Compound	Space group	System	Method	Remark	Result
cubic RuSi (ruthenium monosilicide)	No. 221	Al diffusing interstitially	DFT-r2SCAN	-	Bader charge of Al (at the transition state) 2.11 e; magnetic moment of Al (at the transition state) 0 μB; relaxation volume (at the transition state) 26.6 Å³; shortest Al-Si distance (at the transition state) 2.16 Å; shortest Al-Ru distance (at the transition state) 2.21 Å
pristine am-Al$_{2}$O$_{3}$ surface	-	surface Al atom (bonded to 3 O, and to O of the adsorbate; 0.1 Å below the adsorbate-free surface's top heavy atom) beside reacted acetic acid (split into C2H3O2 (on Al) and H (on O)), adsorbate coverage of 0.90 per nm²	r²SCAN on r²SCAN+rVV10 geometries	one small patch, and a learned potential made the glass; other products may be lower	Bader charge of Al (ground state) 2.48 e; Bader charge of Al (with the core hole, counting its charge) 2.97 e
bare W(110)	-	Al atom (bonded to O and 2 C, and to 2 W of the surface) of intact adsorbed AlMe2(OiPr), coverage 0.88 per nm²	r²SCAN on r²SCAN+rVV10 geometries	at best metastable, as a reacted form is lower	Bader charge of Al (ground state) 2.18 e; Bader charge of Al (with the core hole, counting its charge) 1.57 e; adsorbate's gain of Bader electrons with the core hole (which overstates the charge transfer) 1.34
cubic scandium(III) oxide	No. 206	Al–H defect pair (Al$_\text{Sc}$–H$_\text{i}$), charge +1, on the Sc site with 6 O at 2.12 Å, atom: Al with 6 O at 1.88 to 2.06 Å, part of the defect	DFT-r2SCAN	-	Bader charge of Al (ground state) 2.52 e